{"formula": "8H-SiC", "sg": "P63mc", "xc": "r2SCANh", "calculated lowest direct bandgap [eV]": 3.89, "volumetric mass density [g cm⁻³]": 3.24, "energy above the lowest-energy combination of other phases [meV atom⁻¹]": -316, "observed": "SiC (3C, F-43m): smallest direct gap = 6.0 eV (298 K); SiC (phase not stated): density = 3.2 g/cm³ (fibre)"}
{"formula": "GaN6P3", "sg": "P-1, No. 2", "xc": "r2SCAN+rVV10", "enthalpy of formation [eV atom⁻¹]": -0.55}
{"formula": "B2ClO4Pr(001) slab", "sg": "P-1, No. 2", "xc": "r2SCAN+rVV10", "remark": "4f levels left out", "ionization energy [eV]": 8.29}
{"formula": "Cu3SiO5", "sg": "Pc", "xc": "r²SCAN", "calculated lowest direct bandgap [eV]": 1.04}
{"formula": "Co8Cu9Se16", "sg": "I-42m, No. 121", "xc": "GGA-PBEsol", "shear modulus [GPa]": 18, "Young's modulus of elasticity [GPa]": 49}
{"formula": "C2VW", "sg": "P63/mmc, No. 194", "xc": "r²SCAN", "enthalpy of formation [eV atom⁻¹]": -0.24}
{"formula": "Mn4Ni2As", "sg": "P4/mmm", "xc": "r²SCAN", "volumetric mass density [g cm⁻³]": 6.60, "energy above the lowest-energy combination of other phases [meV atom⁻¹]": 100, "atomization energy per atom [eV atom⁻¹]": 3.81, "N(EF) [per eV per atom]": 0.34}
{"formula": "AuBiEuO6Y", "sg": "P-1, No. 2", "xc": "r²SCAN", "remark": "the magnetic order is undecided", "maximum on-site magnetic moment [Bohr magnetons]": 6.00, "spontaneous magnetization [T]": 0.49, "magnitude of the spin polarization at the Fermi level [%]": 90, "energy change from FM to the most stable non-FM ordering [meV per magnetic atom]": 0.0}